Formula	Symmetry	Theory	Remark	ΔH_mix relative to PtAg3 (Pm-3m) and PtAu3 (Pm-3m) [meV atom⁻¹]
PtAg2Au	P4/mmm	PET-OMAD-S (machine-learned potential)	doubtful: the cell and its end members may not have kept one structure	-25.83